At the r²SCAN level, CoPt2 in #139 shows a log moment slope with log volume of 0.08 and a hydrostatic bulk modulus of 237 GPa.